| crystal | space group | functional | rigidity modulus [GPa] | modulus of elasticity in tension [GPa] | Poisson's ratio | calculated density [g cm⁻³] | bulk modulus [GPa] | universal anisotropic index |
|---|---|---|---|---|---|---|---|---|
| AgYSrSe3 | P21/m | r2SCAN+rVV10 | 26.7 | 67.9 | 0.27 | 5.56 | 48.7 | 0.66 |